Calculated properties

Formula & Symmetry & Method & Result \\
\hline
K$_{2}$C$_{2}$O$_{4}$·H$_{2}$O & #15 & r2SCAN shifted to the HSE06 gap & refractive index at long wavelengths 1.53; electronic permittivity 2.35; refractive index at 589 nm 1.55; birefringence at long wavelengths 0.126; birefringence at 589 nm 0.133; Abbe number 59 \\
TaYSr$_{2}$O$_{6}$ & #87 & r2SCAN shifted to the HSE06 gap & refractive index at long wavelengths 1.96; electronic permittivity 3.83; refractive index at 589 nm 1.99; birefringence at long wavelengths 0.019; birefringence at 589 nm 0.020; Abbe number 38 \\
PaK$_{2}$Cl$_{4}$F$_{2}$ & #12 & r2SCAN+rVV10 shifted to the HSE06 gap & refractive index at long wavelengths 1.62; electronic permittivity 2.63; refractive index at 589 nm 1.64; birefringence at long wavelengths 0.071; birefringence at 589 nm 0.076; Abbe number 53 \\
IrSb3S6 & P21/m & r2SCAN+rVV10 shifted to the HSE06 gap & refractive index at long wavelengths 3.44; electronic permittivity 11.8; refractive index at 589 nm 4.08; birefringence at long wavelengths 0.437; birefringence at 589 nm 0.617; onset of direct absorption at 1 per μm 1.49 eV \\
Na3Y2MnS6 & #12 & r2SCAN shifted to the HSE06 gap & refractive index at long wavelengths 2.47; electronic permittivity 6.08; refractive index at 589 nm 2.50; birefringence at long wavelengths 0.246; birefringence at 589 nm 0.398; onset of direct absorption at 1 per μm 0.92 eV \\
GaK$_{6}$As$_{3}$ & #11 & r2SCAN+rVV10 shifted to the HSE06 gap & refractive index at long wavelengths 2.55; electronic permittivity 6.51; refractive index at 589 nm 2.97; birefringence at long wavelengths 0.475; birefringence at 589 nm 0.576; onset of direct absorption at 1 per μm 1.27 eV \\
MnMg$_{2}$LuH$_{8}$ & #164 & r2SCAN shifted to the HSE06 gap & refractive index at long wavelengths 2.36; electronic permittivity 5.59; refractive index at 589 nm 2.49; birefringence at long wavelengths 0.113; birefringence at 589 nm 0.130; onset of direct absorption at 1 per μm 3.08 eV \\
ZnGa2Se2S2 & C2 & r2SCAN shifted to the HSE06 gap & refractive index at long wavelengths 2.46; electronic permittivity 6.03; refractive index at 589 nm 2.60; birefringence at long wavelengths 0.012; birefringence at 589 nm 0.014; Abbe number 13 \\
MnZn$_{4}$O$_{5}$ & #8 & r2SCAN+U shifted to the HSE06 gap & refractive index at long wavelengths 1.98; electronic permittivity 3.91; refractive index at 589 nm 2.18; birefringence at long wavelengths 0.013; birefringence at 589 nm 0.085; onset of direct absorption at 1 per μm 2.00 eV \\
Nb$_{3}$MoP$_{6}$O$_{24}$ & #146 & r2SCAN+U shifted to the HSE06 gap & refractive index at long wavelengths 1.90; electronic permittivity 3.61; refractive index at 589 nm 1.88; birefringence at long wavelengths 0.014; birefringence at 589 nm 0.104; onset of direct absorption at 1 per μm 1.74 eV \\
WYO$_{4}$Br & #12 & r2SCAN shifted to the HSE06 gap & refractive index at long wavelengths 1.95; electronic permittivity 3.79; refractive index at 589 nm 1.99; birefringence at long wavelengths 0.122; birefringence at 589 nm 0.135; Abbe number 31 \\
ν-DyBO$_{3}$ & - & r2SCAN shifted to the HSE06 gap & refractive index at long wavelengths 1.80; electronic permittivity 3.23; refractive index at 589 nm 1.82; birefringence at long wavelengths 0.098; birefringence at 589 nm 0.102; Abbe number 64 \\
NaPmMgBr6 & P-31c & r2SCAN+rVV10 shifted to the HSE06 gap & refractive index at long wavelengths 1.83; electronic permittivity 3.34; refractive index at 589 nm 1.87; birefringence at long wavelengths 0.029; birefringence at 589 nm 0.033; Abbe number 30 \\
U$_{2}$YTl$_{3}$Se$_{6}$ & #12 & r2SCAN+rVV10 shifted to the HSE06 gap & refractive index at long wavelengths 2.92; electronic permittivity 8.53; refractive index at 589 nm 2.78; birefringence at long wavelengths 0.285; birefringence at 589 nm 0.649; onset of direct absorption at 1 per μm 1.48 eV \\
AuAg$_{5}$F$_{8}$ & #82 & r2SCAN shifted to the HSE06 gap & refractive index at long wavelengths 2.05; electronic permittivity 4.20; refractive index at 589 nm 2.27; birefringence at long wavelengths 0.252; birefringence at 589 nm 0.084; onset of direct absorption at 1 per μm 1.70 eV \\
PbCs$_{2}$ICl$_{3}$ & #107 & r2SCAN shifted to the HSE06 gap with spin–orbit coupling & refractive index at long wavelengths 1.88; electronic permittivity 3.53; refractive index at 589 nm 2.01; birefringence at long wavelengths 0.023; birefringence at 589 nm 0.030; onset of direct absorption at 1 per μm 2.35 eV \\
FrMoS$_{2}$O$_{8}$ & #147 & r2SCAN+U shifted to the HSE06 gap & refractive index at long wavelengths 1.68; electronic permittivity 2.83; refractive index at 589 nm 1.70; birefringence at long wavelengths 0.005; birefringence at 589 nm 0.005; Abbe number 48 \\
Sr$_{11}$P$_{10}$ & #71 & r2SCAN+rVV10 shifted to the HSE06 gap & refractive index at long wavelengths 2.94; electronic permittivity 8.62; refractive index at 589 nm 3.69; birefringence at long wavelengths 0.044; birefringence at 589 nm 0.261; onset of direct absorption at 1 per μm 1.47 eV \\
Li4MnOF5 & C2/m & r2SCAN+U shifted to the HSE06 gap & refractive index at long wavelengths 1.56; electronic permittivity 2.42; refractive index at 589 nm 1.58; birefringence at long wavelengths 0.259; birefringence at 589 nm 0.291; Abbe number 35 \\
KBS$_{4}$O$_{12}$Cl$_{4}$ & #9 & r2SCAN shifted to the HSE06 gap & refractive index at long wavelengths 1.56; electronic permittivity 2.42; refractive index at 589 nm 1.57; birefringence at long wavelengths 0.050; birefringence at 589 nm 0.055; Abbe number 58 \\
CdCsHSe$_{2}$ & #67 & r2SCAN+rVV10 shifted to the HSE06 gap & refractive index at long wavelengths 2.29; electronic permittivity 5.22; refractive index at 589 nm 2.42; birefringence at long wavelengths 0.176; birefringence at 589 nm 0.201; Abbe number 12 \\
OsKO$_{4}$ & #88 & r2SCAN shifted to the HSE06 gap & refractive index at long wavelengths 1.94; electronic permittivity 3.75; refractive index at 589 nm 1.95; birefringence at long wavelengths 0.056; birefringence at 589 nm 0.143; onset of direct absorption at 1 per μm 1.95 eV \\
In$_{2}$LiCsCl$_{8}$ & #148 & r2SCAN+rVV10 shifted to the HSE06 gap & refractive index at long wavelengths 1.74; electronic permittivity 3.04; refractive index at 589 nm 1.77; birefringence at long wavelengths 0.026; birefringence at 589 nm 0.029; Abbe number 36 \\
Cs$_{2}$Br$_{5}$Cl$_{12}$ & #12 & r2SCAN+rVV10 shifted to the HSE06 gap & refractive index at long wavelengths 2.65; electronic permittivity 7.04; refractive index at 589 nm 2.14; birefringence at long wavelengths 0.752; birefringence at 589 nm 0.287; onset of direct absorption at 1 per μm 0.68 eV \\